Calculated properties

Cu at the Σ5 (001) twist grain boundary in fcc Ir, one solute atom per 0.74 nm²
functional: DFT (r2SCAN)
remark: not checked against measurements
free-surface segregation energy from a substitutional site in bulk Ir (negative if bound) (solute at its most stable site on either fracture surface): -0.76 eV